## Ag₂Pt₂Ga [Immm]
r2SCAN results
volume per atom: 17.5 Å³ per atom

## FeIrN4 [P21212]
HSEsol results
DOS near E_F (about ±0.4 eV): 0.142 states/eV per atom

## Mg₂Hg₃SeSTe₃ [C222₁]
TASK results
m_h* (harmonic average over directions): 0.744 m0

## MgZr3N [Pm-3m]
MACE-MPA-0 (machine-learned potential) results
isotropic shear modulus μ (Hill approximation): 63.97 GPa
Young's modulus (Voigt–Reuss–Hill average): 163.6 GPa
elastic constant C11: 205.4 GPa
elastic constant C12: 81.91 GPa
elastic constant C44: 65.50 GPa
Poisson's ratio (Hill): 0.279

## Ni₂Ag₃Cu₂ [C2/m]
PBEsol results
DOS near E_F (about ±0.2 eV): 0.508 states/eV per atom

## MnCu₄Hg₅ [P4/mmm]
PBEsol results
DOS near E_F (about ±0.2 eV): 0.371 states/eV per atom
DOS spin polarization near E_F: -23.11 %
maximum local spin moment: 3.692 Bohr magnetons

## ilmenite CdSnO₃, [112̄0] axis strained uniaxially by -1%
DD-RSH-CAM results
calculated E_g^dir: 4.100 eV
experiment: unstrained CdSnO3 (ilmenite, R-3): band gap = 3.07 eV

## La₄Ir₃Zn [Pmm2], [100] axis strained uniaxially by +1.5%
PBEsol results
DOS near E_F (about ±0.2 eV): 0.645 states/eV per atom
E_strain: 1.012 meV per atom
σ_uniaxial (tensile > 0): 0.864 GPa